Simulation summary

bare Ru(0001), one impact of a neutral 25 eV Kr atom, incident along the normal, on a line that passes 0.77 Å from Ru at the top and 1.30 Å from Ru 2.0 Å below the top, slab at 0 K, at the moment of the greatest force on the projectile by r2SCAN molecular dynamics (remark: one trajectory, not a mean) → projectile force F_proj 45.8 eV/Å, projectile–Ru nearest-neighbor distance 1.70 Å, depth of the incident particle beneath the highest host atom (negative when above) -1.37 Å, projectile's kinetic energy 9.14 eV